Calculated properties

crystal, space group, method, remark, formation energy [eV/atom]
HfTiOs2As2, Amm2, r2SCAN, doubtful: it includes the strain energy of another functional's geometry, -0.60